Computed values

compound  space group  system  functional  result
CsRbInSb2  Pnma  -  r2SCAN+rVV10  ΔEf -0.6 eV atom⁻¹
Fe2ZnGa5  P42/m  -  r²SCAN  total magnetic moment per atom 0.0 Bohr magnetons per atom
ZnPt2O5  Pmn21  temperature: 300  HSE  lattice thermal conductivity along the c axis at 300 K (BTE, HSE06) 20.76 W/m·K
FeCo4Ga  C2/m  -  r²SCAN  modulus of elasticity in shear 86 GPa; elastic modulus (E) 222 GPa
Nd2Bi  I4/mmm  -  r2SCAN+rVV10  ħω_p (largest principal component) 3.26 eV; difference between the maximum and minimum plasma frequencies 1.35 eV
perovskite MnVO3  Pnma  -  r2SCAN+U  lowest optical phonon frequency at Γ 86 cm⁻¹
CuZn2GaS4  I-42m  -  r²SCAN  modulus of elasticity in shear 37 GPa; elastic modulus (E) 97 GPa
CaGe2S2  P-3m1  -  r2SCAN with spin-orbit coupling  E_inv (r2SCAN, negative for inverted bands) -0.11 eV
La4Bi2O3  P42/nnm  -  r2SCAN+rVV10  crystallographic density Dx 7.57 g/cm³; decomposition energy ΔEd (compound minus competing phases) 55 meV/atom; cohesive energy 6.00 eV atom⁻¹; N(EF) 0.31 per eV per atom
Mg2PbN  R-3m  -  G₀W₀@r2SCAN  excited-electron lifetime at 2 eV from one-shot GW 7.1 fs; G0W0 electron inelastic scattering length at 2 eV 8.8 nm; G0W0 electron inelastic scattering length at 5 eV 1.9 nm; inelastic lifetime τ of 2 eV holes in the G0W0 approximation 6.4 fs; inelastic mean free path (IMFP) of 2 eV holes from G₀W₀ 2.9 nm
TiPdPb  F-43m  -  r²SCAN  modulus of elasticity in shear 41 GPa; elastic modulus (E) 110 GPa
CdZnSn2GeTe5  R3m  -  r2SCAN, on the structure from r2SCANh, of the electrons alone, at long wavelengths  r2SCAN refractive index 4.207; r2SCAN birefringence 0.713